DFT results

* substitutional In on an Hf site near the amorphous HfO2/amorphous In3GaZn2O8 interface, 0.7 Å into the amorphous HfO2 from interface 2, at a site bonded to 8 O: HSE06 hybrid DFT (remark: one site in one model; a metastable level; the glass itself may hold the carrier; this method missed its lab check; includes rebonding) vertical level above valence band of amorphous In3GaZn2O8 (charge 0 to -1) 2.71 eV, relaxation energy after the vertical transition (charge 0 to -1) 1.75 eV, vertical level above valence band of amorphous In3GaZn2O8 (charge -1 to 0) 0.21 eV, relaxation energy after the vertical transition (charge -1 to 0) 0.75 eV, mass-weighted displacement ΔQ between the charge states (0/-1) 6.1 amu^½ Å